a-InZnO (In:Zn = 1:2), O atom (neighbours Zn at 2.07 Å (which has 4 O), In at 2.09 Å (4 O), In at 2.13 Å (5 O), In at 2.64 Å (5 O); 2.39 Å from the defect) at an O vacancy (charge +1; the missing O was bonded to 2 In and 1 Zn; nearest metals Zn at 1.7 Å, In at 1.8 Å, In at 2.3 Å, In at 3.3 Å and Zn at 3.6 Å); DFT (r2SCAN) (remark: a learned potential made the glass; this form is never the stable one in HSE06); net s spin on the atom (in its PAW sphere) 0.005 electrons; net p spin on the atom (in its PAW sphere) 0.047 electrons
a-GaZnO (Ga:Zn = 1:1), H atom (neighbours Ga at 1.70 Å (which has 3 O), Ga at 1.73 Å (3 O); nearest O at 2.66 and 2.69 Å) at an O vacancy holding one H (charge 0; as H on metal; the missing O was bonded to 2 Ga and 1 Zn; nearest metals Ga at 1.8 Å, Ga at 2.0 Å, Zn at 2.4 Å, Ga at 3.6 Å and Ga at 3.7 Å); DFT (r2SCAN) (remark: a learned potential made the glass; this form is never the stable one in HSE06); net s spin on the atom (in its PAW sphere) 0.019 electrons
amorphous InGaZnO_x (In/Ga/Zn molar ratio 1/1/4), Zn atom (neighbours O at 1.91, 1.98 and 1.99 Å; nearest metal Ga at 2.71 Å; 2.99 Å from the defect) at an O vacancy holding one H (charge 0; as H on metal; the missing O was bonded to 2 Ga and 2 Zn; nearest metals Zn at 1.4 Å, Ga at 1.9 Å, Ga at 2.3 Å, Zn at 2.6 Å and Zn at 3.0 Å); LAK on r2SCAN geometries (remark: a learned potential made the glass; this form is never the stable one in HSE06); net s spin on the atom (in its PAW sphere) 0.044 electrons; net p spin on the atom (in its PAW sphere) 0.060 electrons; net d spin on the atom (in its PAW sphere) 0.016 electrons
amorphous InGaZnO4 with a low mass density of 5.53 g cm⁻³, O atom (neighbours Zn at 1.87 Å (which has 3 O), Zn at 2.02 Å (4 O), In at 2.13 Å (6 O); 2.38 Å from the defect) with the most spin in its sphere at interstitial H (charge 0; as H on metal; nearest metals Zn at 1.7 Å, Zn at 1.8 Å, Ga at 2.6 Å, Ga at 3.3 Å and Zn at 3.3 Å); DFT (r2SCAN) (remark: a learned potential made the glass; this form is never the stable one in HSE06); net s spin on the atom (in its PAW sphere) 0.007 electrons; net p spin on the atom (in its PAW sphere) 0.260 electrons
a-GaZnO (Ga:Zn = 5:1), O atom (neighbours Ga at 1.88 Å (which has 4 O), Ga at 1.89 Å (3 O), Ga at 1.95 Å (5 O); 3.02 Å from the defect) at an O vacancy (charge +1; the missing O was bonded to 2 Ga and 1 Zn; nearest metals Ga at 1.9 Å, Ga at 2.0 Å, Zn at 2.5 Å, Ga at 3.0 Å and Ga at 3.2 Å); DFT (r2SCAN) (remark: a learned potential made the glass; this form is never the stable one in HSE06); net s spin on the atom (in its PAW sphere) 0.007 electrons; net p spin on the atom (in its PAW sphere) 0.040 electrons
amorphous InGaZnO_x (In/Ga/Zn molar ratio 2/3/1), In atom (neighbours O at 2.05, 2.09, 2.13, 2.34 and 2.38 Å; nearest metal Ga at 3.18 Å; 2.23 Å from the defect) at an O vacancy (charge +1; the missing O was bonded to 2 In and 2 Ga; nearest metals Ga at 1.8 Å, Ga at 2.1 Å, In at 2.2 Å, In at 2.5 Å and Zn at 3.3 Å); LAK on r2SCAN geometries (remark: a learned potential made the glass; this form is never the stable one in HSE06); net s spin on the atom (in its PAW sphere) 0.004 electrons; net p spin on the atom (in its PAW sphere) 0.002 electrons; net d spin on the atom (in its PAW sphere) 0.002 electrons
amorphous Ga-Zn oxide (Ga:Zn = 1:2), O atom (neighbours Zn at 1.89 Å (which has 4 O), Zn at 1.98 Å (4 O), Ga at 2.01 Å (4 O), Zn at 2.12 Å (4 O); 2.99 Å from the defect) at an O vacancy (charge +1; the missing O was bonded to 1 Ga and 3 Zn; nearest metals Ga at 2.0 Å, Zn at 2.1 Å, Zn at 2.3 Å, Zn at 2.4 Å and Zn at 3.5 Å); DFT (r2SCAN) (remark: a learned potential made the glass; this form is never the stable one in HSE06); net s spin on the atom (in its PAW sphere) 0.007 electrons; net p spin on the atom (in its PAW sphere) 0.036 electrons
amorphous In-Ga-Zn oxide (In:Ga:Zn = 1:2:1), Ga atom (neighbours O at 1.83, 1.83, 1.88 and 1.89 Å; nearest metal In at 2.99 Å; 4.7 Å from the defect) at an O vacancy (charge +1; the missing O was bonded to 1 In and 2 Ga; nearest metals Ga at 1.7 Å, In at 2.7 Å, Ga at 2.9 Å, Ga at 3.0 Å and Zn at 3.1 Å); LAK on r2SCAN geometries (remark: a learned potential made the glass; this form is never the stable one in HSE06); net s spin on the atom (in its PAW sphere) 0.003 electrons; net p spin on the atom (in its PAW sphere) 0.003 electrons; net d spin on the atom (in its PAW sphere) 0.001 electrons
amorphous In-Zn oxide (In:Zn = 2:1), O atom (neighbours Zn at 1.94 Å (which has 4 O), In at 2.14 Å (6 O), In at 2.23 Å (6 O), In at 2.38 Å (4 O); 2.79 Å from the defect) at an O vacancy (charge +1; the missing O was bonded to 3 In; nearest metals In at 1.8 Å, In at 2.3 Å, In at 3.4 Å, In at 3.6 Å and In at 3.7 Å); LAK on r2SCAN geometries (remark: a learned potential made the glass; it may ionize in a larger cell; this form is never the stable one in HSE06); net s spin on the atom (in its PAW sphere) 0.007 electrons; net p spin on the atom (in its PAW sphere) 0.051 electrons
amorphous In-Ga-Zn oxide (In:Ga:Zn = 2:1:1), O atom (neighbours Ga at 2.01 Å (which has 4 O), In at 2.14 Å (6 O), In at 2.23 Å (5 O), In at 2.35 Å (6 O); 2.87 Å from the defect) at an O vacancy (charge +1; the missing O was bonded to 1 In, 1 Ga and 1 Zn; nearest metals Ga at 1.8 Å, In at 2.3 Å, Zn at 2.6 Å, Ga at 3.4 Å and Zn at 3.5 Å); LAK on r2SCAN geometries (remark: a learned potential made the glass; it may ionize in a larger cell; this form is never the stable one in HSE06); net s spin on the atom (in its PAW sphere) 0.007 electrons; net p spin on the atom (in its PAW sphere) 0.042 electrons
amorphous InGaZnO_x (In/Ga/Zn molar ratio 2/1/3), H atom (neighbours Ga at 1.55 Å (which has 3 O), Zn at 1.98 Å (4 O); nearest O at 2.41 and 2.62 Å) at an O vacancy holding one H (charge 0; as H on metal; the missing O was bonded to 2 In, 1 Ga and 1 Zn; nearest metals In at 1.7 Å, In at 1.8 Å, Ga at 2.5 Å, Zn at 2.6 Å and Zn at 3.2 Å); DFT (r2SCAN) (remark: a learned potential made the glass; this form is never the stable one in HSE06); net s spin on the atom (in its PAW sphere) 0.009 electrons
amorphous InGaZnO_x (In/Ga/Zn molar ratio 2/1/2), Ga atom (neighbours O at 1.85, 1.85, 1.86 and 1.92 Å; nearest metal Zn at 3.03 Å; 2.94 Å from the defect) at interstitial H (charge 0; as H on metal; nearest metals Zn at 1.7 Å, Zn at 2.8 Å, Ga at 2.9 Å, In at 3.2 Å and In at 3.3 Å); LAK on r2SCAN geometries (remark: a learned potential made the glass; the structure isn't a minimum in HSE06; this form is never the stable one in HSE06); net s spin on the atom (in its PAW sphere) -0.001 electrons; net p spin on the atom (in its PAW sphere) -0.002 electrons; net d spin on the atom (in its PAW sphere) 0.000 electrons